Simulation summary

* hexagonal La2O3 (P-3m1), Y on La's site, charge -1, spin 1/2, about Cs symmetry, nucleus: La with 7 O at 2.37 to 2.86 Å, with the most spin: HSE06 (remark: hardly checked against measurements for such a metal; the defect's images may have set the spin's place; the orbital term is left out, and may be large; the isotropic part lacks core polarization) A_iso(¹³⁹La) -9.14 MHz, lanthanum-139 axial hyperfine parameter b (with A∥ = a + 2b) 4.93 MHz